{"compound": "Cl on O's site in amorphous InGaZnO4 (cooled at 270 K/ps)", "system": "at an O site originally bonded to Ga at 1.87 Å, Zn at 2.03 Å, Zn at 2.05 Å, In at 2.26 Å", "method": "DD-PBE0", "remark": "a learned potential made the glass; not checked against measurements; one site in one model; includes a lasting rearrangement of the glass", "reaction energy of filling the O vacancy (negative if favourable) (from ½Cl2, charge 0 when empty and +1 when filled, Fermi level at the conduction band minimum) [eV]": -1.57, "reaction energy of filling the O vacancy (negative if favourable) (from ½Cl2, charge +2 when empty and +1 when filled, Fermi level at the conduction band minimum) [eV]": -1.92}